First-principles data

monoclinic La₆Sb₃Se₂S (C2/m, No. 12) by HSE06 hybrid DFT → computed E_gap 0.0 eV
Cd5MgSe3Te3 (P3m1) by DFT (PBEsol) → lowest zone-center optical phonon frequency (negative if imaginary) 18.75 cm^-1, average lattice thermal conductivity at room temperature 3.494 W m⁻¹ K⁻¹, mean κ_lat of the monoisotopic crystal at room temperature 3.546 W m⁻¹ K⁻¹
orthorhombic In₄AlPAs₄ (Imm2, No. 44) by r2SCAN+rVV10 → hole conductivity effective mass (directional harmonic mean) 0.118 m_0
trigonal Li₃YSc₂S₃Te₃ (P31m, No. 157) by PET-MAD-S 1.6 (machine-learned potential) → aggregate shear-wave velocity V_S 2.264 km/s, elastic-constant Debye temperature T_D 258.4 K
LaCu2Zn2 (I4/mmm), +1% biaxial strain in the (110) plane by HSE06 hybrid DFT → computed E_gap 0.0 eV
full-Heusler TaFe₂Al (Fm3̄m, No. 225) by mBEEF → computed direct band gap 1.009 eV
tetragonal Zr₂Si (I4/mcm, No. 140) by TM → density of states within about 0.2 eV of the Fermi energy 0.492 states/eV per atom
monoclinic Mg₂CdO₃ (C2/c, No. 15) by r2SCAN meta-GGA → ρ 5.417 g/cm^3, mean nearest-neighbour (NN) spacing 2.112 Å, lattice parameter along the a axis 5.418 Å, lattice parameter b 9.358 Å, lattice constant c 5.366 Å, β angle of the conventional unit cell 109.6 deg
stannite-type Cu₂CdGeTe₄ by r2SCAN+rVV10 → computed E_gap 0.2 eV
CdBe2S2Se (Imm2) by r2SCAN+D4 → mean atomic volume 18 Å^3/atom
tetragonal K₂NaSbO₄ (I4̄, No. 82) by r2SCAN meta-GGA → lattice parameter along the a axis 6.174 Å, lattice constant c 7.605 Å, ρ 3.287 g/cm^3, mean nearest-neighbour (NN) spacing 2.160 Å
orthorhombic HgO by HISS → computed direct band gap 3.736 eV
tetragonal Zr₄AlGa (I422, No. 97) by PET-OMAD-S (machine-learned potential) → stiffness matrix element C44 60.09 GPa, Poisson's ratio (Voigt–Reuss–Hill average) 0.309, polycrystalline longitudinal elastic wave velocity v_l 4.783 km/s, aggregate shear-wave velocity V_S 2.516 km/s, elastic-constant Debye temperature T_D 308.8 K
trigonal SrH₂S₂ (P3̄m1, No. 164) by rev-vdW-DF2 → mean atomic volume 22 Å^3/atom
rhombohedral MnHfH₆ (R3̄m, No. 166) by HSE06 hybrid DFT → mean atomic volume 6 Å^3/atom
orthorhombic Li₃Rh₆SiGe₂ (Immm, No. 71) by r2SCAN+rVV10 → E_form -0.7 eV per atom